Calculated properties

When the reactant complex of the gas-phase reaction HfCpCl3 + HOSiH2OSiH2OH → Hf(OSiH2OSiH2OH)CpCl2 + HCl (singlet; second reactant: a molecular model of a pair of neighbouring silanols; surface modeled: silica) is calculated with PW6B95-D3(BJ)//ωB97X-D3(BJ) (remark: not checked against measurements), the enthalpy at 298 K with respect to the infinitely separated reactants is -98.3 kJ/mol.